DFT results

formula & symmetry & theory & result \\
\hline
cubic LiMnAu$_{2}$ & Fm$\bar{3}$m & r2SCAN+SOC & magnetic moment per atom 1.09 μB/atom \\
triclinic C$_{4}$H$_{5}$NO$_{4}$S & P$\bar{1}$ & HSE06+D3 & calculated electronic band gap 4.98 eV \\
cubic lead diselenide & Fm$\bar{3}$m & r²SCAN & D(E) averaged from about 0.2 eV below to about 0.2 eV above E$_{F}$ 1.368 states/eV per atom; mean Fermi velocity ⟨v$_{F}$⟩ 3.741 10⁵ m/s \\
tetragonal Co$_{6}$SiSb & P4/mmm & MACE-MPA-0 (machine-learned potential) & E$_{f}$ -0.08 eV per atom \\